Calculated properties

Within r²SCAN, the (001) surface of Mn8Co [I4/mmm] is found to have a surface energy γ of 1.74 J/m².
The (110) surface of ZnMg3Te4 [I-42m] was studied in r2SCAN+rVV10, where its surface energy γ equals 0.46 J/m².
Within r²SCAN, the (110) surface of Bi4Au3Sm3 [I-43d] is found to have a surface energy γ of 0.87 J/m².
Within r²SCAN, the (20-1) surface of Zr2Na5F13 [C2/m] (remark: perhaps lowered by a distortion) is found to have a surface energy γ of 0.61 J/m².
Within r²SCAN, the (133) surface of Rh4NiCa2B4 [Fmmm] (no spin) is found to have a surface energy γ of 1.88 J/m².
The (001) surface of Th4CN3 [I4/mmm] was studied in r²SCAN, where its surface energy γ equals 1.19 J/m².
The (01-12) surface of BiHoS3 [R3c] was studied in r²SCAN, where its surface energy γ equals 0.42 J/m².
Within r²SCAN, the (11-20) surface of Hg4SeS3 [R3m] is found to have a surface energy γ of 0.22 J/m².
The (112) surface of SrNiIn4 [Cmcm] (no spin) was studied in PBEsol, where its surface energy γ equals 0.81 J/m².
The (101) surface of Hf2Sc3N4 [C2/m] was studied in r²SCAN, where its surface energy γ equals 1.65 J/m².
Within r²SCAN, the (010) surface of ZnLa3O [Cmcm] is found to have a surface energy γ of 0.77 J/m².
The (001) surface of GaSbTe [Pnma] was studied in r2SCAN+rVV10, where its surface energy γ equals 0.43 J/m².